## δ′-NbN (P63/mmc)
DFT (r2SCAN) results
density: 8.33 g/cm³
energy above competing phases: 27 meV/atom
cohesive energy: 6.92 eV/atom
states at Fermi level: 0.17 per eV per atom
experiment: NbN (phase not stated): density 8.4 g/cm³ (298 K), cohesive energy 7.51 eV per atom

## (NO2)8Sb7(AsF6)F42 (Immm)
optB86b-vdW results
volume: 13.6 Å³ per atom

## Nb$_2$PdBe$_3$ (10$\bar{1}$0) (P6$_3$/mmc)
RPBE results
adsorption energy of H by RPBE: -0.68 eV
adsorption energy of S by RPBE: -2.34 eV
adsorption energy of H less that of S by RPBE: 1.66 eV

## Ti$_2$RuIr (Fm$\bar{3}$m)
r2SCAN+rVV10 results
remark: the magnetic order is undecided
largest atomic moment: 0.07 μB
magnetisation: 0.02 T
size of the spin polarisation at Fermi level: 16 %
lead of parallel spins over the best other order: 0.1 meV per magnetic atom

## 1T-RhTe2 (P-3m1), no spin
r2SCAN+rVV10 results
energy of formation: -0.44 eV per atom

## NbNi$_2$B$_2$ (112) (I4/mmm)
RPBE results
adsorption energy of H by RPBE: -0.67 eV
adsorption energy of CO by RPBE: -1.54 eV
adsorption energy of H less that of CO by RPBE: 0.87 eV

## chalcopyrite ZnSnAs2 (I-42d), (110) surface
r2SCAN+rVV10 results
ionization potential: 5.08 eV

## Ga$_2$SbP (I$\bar{4}$2d)
HSE06 with spin-orbit coupling where it matters, averaged at 300 K, over all directions results
mean hole mass in HSE06: 0.38 mₑ

## FeCoAl (P3m1)
DFT (r2SCAN) results
density: 6.76 g/cm³
energy above competing phases: 81 meV/atom
cohesive energy: 4.62 eV/atom
states at Fermi level: 0.58 per eV per atom

## Mn$_2$Al (I4/mmm)
r2SCAN+rVV10 results
shear modulus: 81 GPa
Young's modulus: 188 GPa

## Si$_3$As$_4$ (P$\bar{4}$3m)
r2SCAN+rVV10 results
density: 4.27 g/cm³
energy above competing phases: 53 meV/atom
cohesive energy: 3.87 eV/atom

## CuMg$_2$InS$_4$ (I$\bar{4}$2m)
DFT (r2SCAN) results
density: 3.36 g/cm³
energy above competing phases: 28 meV/atom
cohesive energy: 3.82 eV/atom